DFT results

Within LDA, Cu2CdGeSeSTe2 (Cm) (remark: doubtful: it includes the strain energy of another functional's geometry) is found to have a formation energy referenced to the Fmm2 phases of Cu2CdGeSe2Te2 and Cu2CdGeS2Te2 of -1.946 meV atom⁻¹.